DFT results

r2SCAN meta-GGA predicts that Ge3Sn4C3 [R3m, No. 160] (at 5 GPa) has a volume of 18 Å³ per atom.
AFQMC gives calcium nitride [P-3m1, No. 164] a cohesive energy of 3.764 eV/atom.
LDA+U predicts that manganese rhodium chloride (MnRhCl6) [C2, No. 5] (spins 120° spiral) has a net magnetic moment of 0.0 μB per atom.
r2SCAN meta-GGA predicts that the Co-Pt-Fe compound CoPt4Fe3 [I4/mmm, No. 139] (remark: not the ground state) has a Poisson's ratio (Hill average) of 0.318, a longitudinal speed of sound in a polycrystal of 4.699 km/s, a transverse speed of sound in a polycrystal of 2.427 km/s and an elastic Debye temperature of 337.2 K.